First-principles data

Q: What does RPBE give for Re$_{2}$CuAl in Pmmm (remark: doubtful: it includes the strain energy of another functional's geometry)?
A: The formation energy per atom is 0.27 eV/atom.